Simulation summary

| formula | symmetry | functional | calculated E_gap [eV] |
|---|---|---|---|
| ZrRb₂Te₃ | P2₁/c, monoclinic | HSE06 | 0.77 |
| Rh₂La₃ | R3̄, rhombohedral | r²SCAN | 0.00 |
| Hf₃GaN₂ | P6₃/mmc, hexagonal | r²SCAN | 0.00 |
| BeSnP2 | I-42d | r2SCAN+rVV10 | 1.16 |
| Na2Sb4O7 | C2/c | HSE06 | 4.04 |
| Al₂ZnGeN₄ | Pmn2₁, orthorhombic | an optimally tuned hybrid with spin-orbit coupling | 4.96 |
| MoWZr | Imma, orthorhombic | r²SCAN | 0.00 |
| AlSi6P | R3m | HSE06 | 0.54 |